Computed values

near-interface O vacancy in Al₂O₃/Al₀.₂₅Ga₀.₇₅N(0001), 3.2 Å into amorphous Al₂O₃ from interface 2 (N face, (0001̄), of Al₀.₂₅Ga₀.₇₅N), site bonded to 3 Al by HISS (remark: one site in one model; shallow levels aren't counted; includes a wider rearrangement of the stack; a lower structure may be missing) -> most stable defect charge state with the Fermi energy at the valence-band maximum of Al₀.₂₅Ga₀.₇₅N 2 e, q(EF = E_CBM), Al₀.₂₅Ga₀.₇₅N 0.00 e
N vacancy close to the Si₃N₄/Al₀.₂₅Ga₀.₇₅N interface for the two polar orientations of Al₀.₂₅Ga₀.₇₅N, 1.2 Å into the amorphous Si3N4 from interface 1, the metal face, (0001), of Al0.25Ga0.75N against Si3N4, at a site bonded to 1 Ga + 2 Si by DFT (r2SCAN) (remark: one site in one model; shallow levels aren't counted) -> most stable defect charge state with the Fermi energy at the valence-band maximum of Al₀.₂₅Ga₀.₇₅N 3 e, q(EF = E_CBM), Al₀.₂₅Ga₀.₇₅N -1 e
N dangling bond (backed by three Ga) with added H near the interface of SiO2 on the polar faces of Al0.25Ga0.75N, SiO₂/Al₀.₂₅Ga₀.₇₅N interface 2, nitrogen-polar (0001̄) orientation of the Al₀.₂₅Ga₀.₇₅N, 1.1 Å into the Al₀.₂₅Ga₀.₇₅N by hybrid DFT (HSE06) (remark: one site in one model; shallow levels aren't counted; a lower structure may be missing) -> most stable defect charge state with the Fermi energy at the valence-band maximum of Al₀.₂₅Ga₀.₇₅N 1 e, q(EF = E_CBM), Al₀.₂₅Ga₀.₇₅N 0.00 e